Simulation summary

We ran DFT-r2SCAN on Ti3Fe2Ru [P-3m1] and found that its formation energy is -0.41 eV per atom.
When hexagonal GaBiY2O5 [P-6m2] is calculated with DFT-r2SCAN, the formation energy is -2.80 eV per atom.
When orthorhombic Mn2C [Pnnm] is calculated with DFT-r2SCAN, the formation energy is -0.08 eV per atom.
When orthorhombic lead palladium oxide [Pccm] is calculated with r2SCAN+rVV10, the formation energy is -0.94 eV per atom.
When Al2Ge2O7 [P-1] is calculated with DFT-r2SCAN, the formation energy is -2.47 eV per atom.
When AuAt [F-43m] is calculated with r2SCAN+rVV10, the formation energy is 0.25 eV per atom.
We ran r2SCAN+rVV10 on trigonal Al6ZnMn2Sb6Te3 [P31m] and found that its formation energy is -0.32 eV per atom.
When rhombohedral Nb2HfB2N2 [R-3m] is calculated with rev-vdW-DF2, the formation energy is -1.18 eV per atom.
When cubic RbBaIn2P3O12 [P213] is calculated with DFT-HSE06, the formation energy is -2.39 eV per atom.
We ran DFT-r2SCAN on cubic Dy8CP6 [Fm-3m] and found that its formation energy is -1.57 eV per atom.
When tetragonal LaCaNa6Te2 [P4/nmm] is calculated with DFT-r2SCAN, the formation energy is -0.69 eV per atom.
When orthorhombic Tc3YSi2 [Cmcm] is calculated with r2SCAN+rVV10, the formation energy is -0.62 eV per atom.
We ran r2SCAN+rVV10 on tetragonal BiPbTeI3 [P-4m2] and found that its formation energy is -0.56 eV per atom.
We ran r2SCAN+rVV10 on tetragonal CuBaPH [P4/nmm] and found that its formation energy is -0.64 eV per atom.
We ran r2SCAN+U on CsCoMn2O6 [C2/m] and found that its formation energy is -1.81 eV per atom.
We ran r2SCAN+rVV10 on cubic TcKO3 [Pm-3m] and found that its formation energy is -1.86 eV per atom.